{"compound": "Si4SOSe6", "space_group": "No. 8", "method": "r2SCAN", "remark": "doubtful: it includes the strain energy of another functional's geometry", "E_mix (ref. Si2SSe3 and Si2OSe3, both C2/m) [meV/atom]": -6.068}